First-principles data

NdSH [P4/nmm] / revM06 / calculated bandgap energy 1.77 eV
tin telluride (SnTe2) [Pa-3], -1.5% (111) biaxial strain / PBEsol / strain energy per atom 0.408 meV per atom / average in-plane stress (σxx + σyy)/2 (tensile > 0) -0.132 GPa